1. rutile germania, cadmium on the germanium site (CdGe), charge -1, spin 1/2, about D2h symmetry, nucleus: Ge with 6 O at 1.83 to 1.93 Å, 2.92 Å from the atom with the most spin, mean of 2 alike: r2SCAN on HSE06 geometries C_Q(⁷³Ge) -27.6 MHz, N↑ − N↓ in the atom's Voronoi cell -0.003 electrons